Simulation summary

Nb5Si3C Nowotny phase; PBEsol, quasi-harmonic to first order; mean linear thermal expansivity at room temperature calculated with the PBEsol functional: 6.2 ×10⁻⁶ K⁻¹; linear thermal expansivity α averaged from 300 K to 1000 K using the PBEsol functional: 6.9 ×10⁻⁶ K⁻¹; average Grüneisen parameter at room temperature (PBEsol): 1.59; αV BT (300 K, PBEsol): 3.92 MPa/K
Al2PdMo2B2 (space group Cmmm); PBEsol, quasi-harmonic to first order; mean linear thermal expansivity at room temperature calculated with the PBEsol functional: 8.3 ×10⁻⁶ K⁻¹; linear thermal expansivity α averaged from 300 K to 1000 K using the PBEsol functional: 9.4 ×10⁻⁶ K⁻¹; average Grüneisen parameter at room temperature (PBEsol): 1.89; αV BT (300 K, PBEsol): 5.35 MPa/K
RbNaO (space group P4/nmm); PBEsol, quasi-harmonic to first order; mean linear thermal expansivity at room temperature calculated with the PBEsol functional: 38.5 ×10⁻⁶ K⁻¹; average Grüneisen parameter at room temperature (PBEsol): 1.93
SmPaN2 (space group R-3m); PBEsol, quasi-harmonic to first order; mean linear thermal expansivity at room temperature calculated with the PBEsol functional: 6.1 ×10⁻⁶ K⁻¹; linear thermal expansivity α averaged from 300 K to 1000 K using the PBEsol functional: 7.0 ×10⁻⁶ K⁻¹; average Grüneisen parameter at room temperature (PBEsol): 1.44; αV BT (300 K, PBEsol): 3.43 MPa/K
HgRhSrH (space group P-6m2); PBEsol, quasi-harmonic to first order; mean linear thermal expansivity at room temperature calculated with the PBEsol functional: 11.1 ×10⁻⁶ K⁻¹; linear thermal expansivity α averaged from 300 K to 1000 K using the PBEsol functional: 12.5 ×10⁻⁶ K⁻¹; average Grüneisen parameter at room temperature (PBEsol): 1.31; αV BT (300 K, PBEsol): 2.53 MPa/K
Zn4PdPr (space group P-6m2); PBEsol, quasi-harmonic to first order; mean linear thermal expansivity at room temperature calculated with the PBEsol functional: 16.7 ×10⁻⁶ K⁻¹; linear thermal expansivity α averaged from 300 K to 1000 K using the PBEsol functional: 17.2 ×10⁻⁶ K⁻¹; average Grüneisen parameter at room temperature (PBEsol): 2.07; αV BT (300 K, PBEsol): 4.87 MPa/K
Ba2KSbO (space group P4/mmm); PBEsol, quasi-harmonic to first order; mean linear thermal expansivity at room temperature calculated with the PBEsol functional: 20.6 ×10⁻⁶ K⁻¹; average Grüneisen parameter at room temperature (PBEsol): 1.82
Tl4TmNa3 (space group Im-3m); PBEsol, quasi-harmonic to first order; mean linear thermal expansivity at room temperature calculated with the PBEsol functional: 25.2 ×10⁻⁶ K⁻¹; average Grüneisen parameter at room temperature (PBEsol): 1.58; αV BT (300 K, PBEsol): 2.53 MPa/K
TaDyN2 (space group P6_3/mmc); PBEsol, quasi-harmonic to first order; mean linear thermal expansivity at room temperature calculated with the PBEsol functional: 5.2 ×10⁻⁶ K⁻¹; linear thermal expansivity α averaged from 300 K to 1000 K using the PBEsol functional: 6.3 ×10⁻⁶ K⁻¹; average Grüneisen parameter at room temperature (PBEsol): 1.54
Mn2LuB6 (space group Immm); PBEsol, quasi-harmonic to first order; mean linear thermal expansivity at room temperature calculated with the PBEsol functional: 5.5 ×10⁻⁶ K⁻¹; linear thermal expansivity α averaged from 300 K to 1000 K using the PBEsol functional: 7.3 ×10⁻⁶ K⁻¹; average Grüneisen parameter at room temperature (PBEsol): 1.23; αV BT (300 K, PBEsol): 3.85 MPa/K
Ru2AcSi2 (space group I4/mmm); PBEsol, quasi-harmonic to first order; mean linear thermal expansivity at room temperature calculated with the PBEsol functional: 7.2 ×10⁻⁶ K⁻¹; linear thermal expansivity α averaged from 300 K to 1000 K using the PBEsol functional: 7.7 ×10⁻⁶ K⁻¹; average Grüneisen parameter at room temperature (PBEsol): 1.16
C15 Ni2La; PBEsol, quasi-harmonic to first order; mean linear thermal expansivity at room temperature calculated with the PBEsol functional: 14.3 ×10⁻⁶ K⁻¹; linear thermal expansivity α averaged from 300 K to 1000 K using the PBEsol functional: 14.7 ×10⁻⁶ K⁻¹; average Grüneisen parameter at room temperature (PBEsol): 1.93; αV BT (300 K, PBEsol): 4.94 MPa/K
MgZn12 (space group I4/mmm); PBEsol, quasi-harmonic to first order; mean linear thermal expansivity at room temperature calculated with the PBEsol functional: 26.9 ×10⁻⁶ K⁻¹; average Grüneisen parameter at room temperature (PBEsol): 2.40; αV BT (300 K, PBEsol): 6.49 MPa/K
Ga5Si11As4 (space group R3m); PBEsol, quasi-harmonic to first order; mean linear thermal expansivity at room temperature calculated with the PBEsol functional: 3.0 ×10⁻⁶ K⁻¹; linear thermal expansivity α averaged from 300 K to 1000 K using the PBEsol functional: 3.9 ×10⁻⁶ K⁻¹; average Grüneisen parameter at room temperature (PBEsol): 0.42; αV BT (300 K, PBEsol): 0.72 MPa/K
otavite (cadmium carbonate) (space group R-3c); PBEsol, quasi-harmonic to first order; mean linear thermal expansivity at room temperature calculated with the PBEsol functional: 8.3 ×10⁻⁶ K⁻¹; linear thermal expansivity α averaged from 300 K to 1000 K using the PBEsol functional: 9.5 ×10⁻⁶ K⁻¹; average Grüneisen parameter at room temperature (PBEsol): 0.98; αV BT (300 K, PBEsol): 2.30 MPa/K [experiment: linear thermal expansion coefficient = -5.6 10⁻⁶/K (otavite, along a, 293 to 593 K)]
NbTaBaO6 (space group P6_3); PBEsol, quasi-harmonic to first order; mean linear thermal expansivity at room temperature calculated with the PBEsol functional: 4.7 ×10⁻⁶ K⁻¹; linear thermal expansivity α averaged from 300 K to 1000 K using the PBEsol functional: 5.7 ×10⁻⁶ K⁻¹; average Grüneisen parameter at room temperature (PBEsol): 0.55; αV BT (300 K, PBEsol): 1.13 MPa/K
cubic Laves phase ytterbium dialuminide; PBEsol, quasi-harmonic to first order; mean linear thermal expansivity at room temperature calculated with the PBEsol functional: 14.6 ×10⁻⁶ K⁻¹; linear thermal expansivity α averaged from 300 K to 1000 K using the PBEsol functional: 15.6 ×10⁻⁶ K⁻¹; average Grüneisen parameter at room temperature (PBEsol): 1.49
TaTi2N3 (space group Immm); PBEsol, quasi-harmonic to first order; mean linear thermal expansivity at room temperature calculated with the PBEsol functional: 7.6 ×10⁻⁶ K⁻¹; linear thermal expansivity α averaged from 300 K to 1000 K using the PBEsol functional: 9.1 ×10⁻⁶ K⁻¹; average Grüneisen parameter at room temperature (PBEsol): 2.13; αV BT (300 K, PBEsol): 7.02 MPa/K
LaB2C2 (space group P4/mbm); PBEsol, quasi-harmonic to first order; mean linear thermal expansivity at room temperature calculated with the PBEsol functional: 5.2 ×10⁻⁶ K⁻¹; linear thermal expansivity α averaged from 300 K to 1000 K using the PBEsol functional: 6.5 ×10⁻⁶ K⁻¹; average Grüneisen parameter at room temperature (PBEsol): 1.13
Sn2CdHg2Dy3 (space group Cmcm); PBEsol, quasi-harmonic to first order; mean linear thermal expansivity at room temperature calculated with the PBEsol functional: 15.1 ×10⁻⁶ K⁻¹; linear thermal expansivity α averaged from 300 K to 1000 K using the PBEsol functional: 15.4 ×10⁻⁶ K⁻¹; average Grüneisen parameter at room temperature (PBEsol): 1.92; αV BT (300 K, PBEsol): 3.30 MPa/K
BiNaTe2 (space group R-3m); PBEsol, quasi-harmonic to first order; mean linear thermal expansivity at room temperature calculated with the PBEsol functional: 22.3 ×10⁻⁶ K⁻¹; average Grüneisen parameter at room temperature (PBEsol): 1.51; αV BT (300 K, PBEsol): 1.90 MPa/K
Tb2RuIn (space group Fm-3m); PBEsol, quasi-harmonic to first order; mean linear thermal expansivity at room temperature calculated with the PBEsol functional: 11.3 ×10⁻⁶ K⁻¹; linear thermal expansivity α averaged from 300 K to 1000 K using the PBEsol functional: 11.6 ×10⁻⁶ K⁻¹; average Grüneisen parameter at room temperature (PBEsol): 1.70; αV BT (300 K, PBEsol): 3.15 MPa/K
RuLaGeSi2 (space group I4mm); PBEsol, quasi-harmonic to first order; mean linear thermal expansivity at room temperature calculated with the PBEsol functional: 8.9 ×10⁻⁶ K⁻¹; linear thermal expansivity α averaged from 300 K to 1000 K using the PBEsol functional: 9.6 ×10⁻⁶ K⁻¹; average Grüneisen parameter at room temperature (PBEsol): 1.52; αV BT (300 K, PBEsol): 3.17 MPa/K
TaP (tantalum phosphide) (space group I4_1md); PBEsol, quasi-harmonic to first order; mean linear thermal expansivity at room temperature calculated with the PBEsol functional: 5.1 ×10⁻⁶ K⁻¹; linear thermal expansivity α averaged from 300 K to 1000 K using the PBEsol functional: 5.7 ×10⁻⁶ K⁻¹; average Grüneisen parameter at room temperature (PBEsol): 1.43